DFT results

Si(111) with coverages θ_H = 2/3 and θ_Br = 1/3 at strain ε = −3% / PBEsol / grafting energy -0.258 eV per site